amorphous In-Ga-Zn-O (In:Ga:Zn = 2:3:1), Ga atom (bonded to 4 O; 2.52 Å from the defect) at an O vacancy (charge +2; the missing O was bonded to 1 In and 2 Ga; nearest metals In at 2.1 Å, Ga at 2.3 Å, Ga at 2.5 Å, Ga at 2.6 Å and Ga at 3.5 Å); r²SCAN (remark: such values missed their lab check; a learned potential made the glass); NQCC C_Q for Ga-71: 26.1 MHz; η (EFG): 0.65
a-Ga2O3, Ga atom (bonded to 5 O; 3.43 Å from the defect) at interstitial H (charge +1; as a hydroxyl; nearest metals Ga at 2.4 Å, Ga at 2.6 Å, Ga at 2.6 Å, Ga at 3.1 Å and Ga at 3.4 Å); LAK on r²SCAN geometries (remark: such values missed their lab check; a learned potential made the glass; includes a lasting rearrangement of the glass); NQCC C_Q for Ga-71: -13.6 MHz
a-InGaZnO4, Ga atom (bonded to 5 O at 1.85 to 2.12 Å), melt-quench model no. 3, without defects; LAK on r²SCAN geometries (remark: such values missed their lab check; a learned potential made the glass); NQCC C_Q for Ga-71: 16.8 MHz
amorphous In-Ga-Zn-O (In:Ga:Zn = 2:1:1), Ga atom (bonded to 4 O at 1.85 to 1.88 Å), melt-quench model no. 2, without defects; LAK on r²SCAN geometries (remark: such values missed their lab check; a learned potential made the glass); NQCC C_Q for Ga-71: 6.0 MHz
amorphous In-Ga-O with In:Ga = 1:1, Ga atom (bonded to 4 O at 1.84 to 1.90 Å) (the higher in coupling of 2 such), melt-quench model no. 1, without defects; HSE06 on r²SCAN geometries (remark: such values missed their lab check; a learned potential made the glass); NQCC C_Q for Ga-71: -8.5 MHz
amorphous Ga-Zn-O with Ga:Zn = 5:1, Ga atom (bonded to 4 O; to 5 O without the defect; 3.69 Å from the defect) at an O vacancy (charge +2; the missing O was bonded to 3 Ga and 1 Zn; nearest metals Ga at 1.9 Å, Zn at 2.4 Å, Ga at 2.4 Å, Ga at 2.5 Å and Ga at 3.2 Å); LAK on r²SCAN geometries (remark: such values missed their lab check; a learned potential made the glass); NQCC C_Q for Ga-71: -15.9 MHz
amorphous In-Ga-Zn-O (In:Ga:Zn = 2:2:1), Ga atom (bonded to 4 O; 2.67 Å from the defect) at interstitial H (charge -1; as H on metal; nearest metals Zn at 1.6 Å, In at 2.1 Å, Ga at 2.7 Å, In at 2.8 Å and In at 3.3 Å); r²SCAN (remark: such values missed their lab check; a learned potential made the glass; usually not the lowest form at this charge; includes a lasting rearrangement of the glass; the sign means little, as η is near 1); NQCC C_Q for Ga-71: -28.8 MHz; η (EFG): 0.92
amorphous In-Ga-Zn oxide (In:Ga:Zn = 1:2:1), Ga atom (bonded to 5 O at 1.86 to 2.09 Å), defect-free, quenched sample 1; HSE06 on r²SCAN geometries (remark: such values missed their lab check; a learned potential made the glass); NQCC C_Q for Ga-71: 24.1 MHz
amorphous In-Ga-Zn oxide (In:Ga:Zn = 1:3:2), Ga atom (bonded to 5 O at 1.82 to 2.26 Å), defect-free, quenched sample 3; r²SCAN with semicore states (remark: such values missed their lab check; a learned potential made the glass); NQCC C_Q for Ga-71: 31.1 MHz
amorphous In-Ga-Zn oxide (In:Ga:Zn = 1:4:1), Ga atom (bonded to 4 O; 3.38 Å from the defect) at interstitial H (charge -1; as H on metal; nearest metals Ga at 1.6 Å, Zn at 2.5 Å, Ga at 2.7 Å, In at 2.9 Å and In at 3.3 Å); LAK on r²SCAN geometries (remark: such values missed their lab check; a learned potential made the glass; usually not the lowest form at this charge); NQCC C_Q for Ga-71: 20.2 MHz
amorphous In-Ga-Zn-O (In:Ga:Zn = 1:1:2), Ga atom (bonded to 4 O at 1.82 to 1.90 Å), melt-quench model no. 6, without defects; r²SCAN with semicore states (remark: such values missed their lab check; a learned potential made the glass); NQCC C_Q for Ga-71: -25.6 MHz
amorphous In-Ga-Zn oxide (In:Ga:Zn = 3:2:1), Ga atom (bonded to 5 O; 3.46 Å from the defect) at an O vacancy holding one H (charge -1; as H on metal; the missing O was bonded to 2 In and 2 Ga; nearest metals In at 2.0 Å, In at 2.3 Å, Ga at 2.3 Å, Ga at 2.3 Å and In at 2.9 Å); HSE06 on r²SCAN geometries (remark: such values missed their lab check; a learned potential made the glass; it may ionize in a larger cell; metals trap two of the electrons, and in HSE06 such forms are almost never as stable as charge +1; the sign means little, as η is near 1); NQCC C_Q for Ga-71: 16.9 MHz
amorphous In-Ga-Zn oxide (In:Ga:Zn = 1:1:4), Ga atom (bonded to 4 O at 1.80 to 1.87 Å), defect-free, quenched sample 3; LAK on r²SCAN geometries (remark: such values missed their lab check; a learned potential made the glass); NQCC C_Q for Ga-71: -17.3 MHz
amorphous In-Ga-O with In:Ga = 1:5, Ga atom (bonded to 5 O at 1.84 to 2.25 Å), melt-quench model no. 2, without defects; LAK on r²SCAN geometries (remark: such values missed their lab check; a learned potential made the glass); NQCC C_Q for Ga-71: -19.3 MHz
amorphous In-Ga-Zn-O (In:Ga:Zn = 5:1:6), Ga atom (bonded to 5 O at 1.81 to 2.09 Å), melt-quench model no. 4, without defects; r²SCAN (remark: such values missed their lab check; a learned potential made the glass); NQCC C_Q for Ga-71: 10.3 MHz; η (EFG): 0.63
amorphous In-Ga-O with In:Ga = 1:2, Ga atom (bonded to 4 O; to 5 O without the defect; 2.62 Å from the defect) at interstitial H (charge -1; as a hydroxyl; nearest metals Ga at 2.3 Å, Ga at 2.6 Å, Ga at 2.7 Å, In at 2.8 Å and Ga at 3.1 Å); r²SCAN (remark: such values missed their lab check; a learned potential made the glass; metals trap two of the electrons, and in HSE06 such forms are almost never as stable as charge +1; includes a lasting rearrangement of the glass); NQCC C_Q for Ga-71: 33.7 MHz; η (EFG): 0.20
amorphous In-Ga-Zn-O (In:Ga:Zn = 10:1:1), Ga atom (bonded to 4 O; 3.84 Å from the defect) at an O vacancy (charge 0; the missing O was bonded to 3 In; nearest metals In at 1.4 Å, In at 2.1 Å, In at 2.2 Å, In at 3.2 Å and In at 3.6 Å); r²SCAN (remark: such values missed their lab check; a learned potential made the glass); NQCC C_Q for Ga-71: -10.7 MHz; η (EFG): 0.08
amorphous In-Ga-Zn-O (In:Ga:Zn = 4:2:3), Ga atom (bonded to 5 O at 1.89 to 2.14 Å), melt-quench model no. 1, without defects; LAK on r²SCAN geometries (remark: such values missed their lab check; a learned potential made the glass); NQCC C_Q for Ga-71: 4.6 MHz
amorphous In-Ga-Zn-O (In:Ga:Zn = 1:3:6), Ga atom (bonded to 5 O at 1.87 to 2.06 Å), melt-quench model no. 4, without defects; r²SCAN with semicore states (remark: such values missed their lab check; a learned potential made the glass); NQCC C_Q for Ga-71: 16.2 MHz
amorphous In-Ga-Zn-O (In:Ga:Zn = 3:1:2), Ga atom (bonded to 4 O at 1.84 to 1.91 Å), melt-quench model no. 3, without defects; LAK on r²SCAN geometries (remark: such values missed their lab check; a learned potential made the glass; the sign means little, as η is near 1); NQCC C_Q for Ga-71: -14.7 MHz